formula	symmetry	system	method	remark	result
tetragonal IrO<sub>2</sub>	P4<sub>2</sub>/mnm	Ti impurity, chemical-potential range limited by precipitation of the pure elements or by vacancies forming spontaneously, without other compounds as competing phases	RPBE on r2SCAN geometries	not checked against measurements; this route is in doubt	Q<sub>int</sub> (equilibrium, Ir-rich, from the most stable site) 4.89 eV; Q<sub>int</sub> (equilibrium, O-rich, from the most stable site) 6.71 eV
isolated Ag adatom at the B-type step (triangular microfacet) on Ru(0001)	-	-	GGA-PBEsol	the same calculation in r2SCAN+rVV10 missed its lab check on metal adatoms	adatom adsorption energy at the lower step edge, referenced to the isolated atom (negative if bound) -3.361 eV
amorphous In-Ga-Zn oxide (In:Ga:Zn = 10:1:1)	-	6 Ga atoms, defect-free, quenched sample 7	LAK on r2SCAN geometries	such values missed their lab check; a learned potential made the glass	mean absolute ⁷¹Ga quadrupolar coupling constant C_Q over all sites 14.7 MHz; mean abs(C_Q) of ⁷¹Ga (4 sites, Ga–O CN = 4) 13.1 MHz
zircon (ZrSiO<sub>4</sub>)	-	antimony interstitial defect, lowest-energy structure on the migration pathway	r²SCAN	not checked against measurements	Ω<sub>rel</sub> for q = +3 with E<sub>F</sub> at the valence-band maximum 24.6 Å³; relaxation volume in charge state +3 with the Fermi level at the conduction band minimum 37.8 Å³
a shorted capacitor of polar (Pca21) Hf0.5Zr0.5O2 (001) between Mo(110) electrodes	-	8 cation planes thick, ordered alloy, bcc Mo strained to fit the film, single domain, polarization counted from cubic fluorite, with In in place of all the outermost cations and 1/2 O removed for each outermost cation at its top interface, polarized away from the top interface	r2SCAN+rVV10	not checked against measurements; an interface reacted	zero-field OOP polarization of the mid-film geometry (ref. cubic fluorite) 28.4 μC cm⁻²; electric displacement at the centre of the film 23.5 μC cm⁻²; perpendicular strain ε<sub>⊥</sub> at the centre of the film, measured from bulk with the same in-plane lattice 0.7 %
orthorhombic NiAl<sub>3</sub>	Pnma	Fe3C-type structure (c < a < b), (010)[100] shear, other stress components relaxed	r²SCAN	-	strain along the plane normal under 1.4% shear 0.0 %; strain along the plane normal under 3.5% shear 0.0 %; strain along the plane normal under 7% shear 0.0 %; strain along the plane normal under 10.5% shear 0.0 %; strain along the plane normal under 14% shear 0.2 %; strain along the plane normal under 17.5% shear 0.8 %
interstitial Mo in low-density vitreous SiO<sub>2</sub>	-	charge state +1, averaged over the lowest-energy site in each cell	r²SCAN	this method missed its lab check; the glass is a bond-switching model	separation of the molybdenum atom from its closest neighbor 2.27 Å
clean AlN(10-10)	-	surface Al atom (bonded to 3 N, and to O of the adsorbate; level with the adsorbate-free surface's top heavy atom; one of 5 alike) beside reacted W(CO)6 (split into C6O5W (on Al and N) and O (on Al)), at a coverage of 1.08/nm²	HSE06 ΔSCF on r2SCAN+rVV10 geometries	its lab check passed, but had no case like this; other products may be lower	Al 2p3/2 relative binding energy (substrate line set to zero) 0.63 eV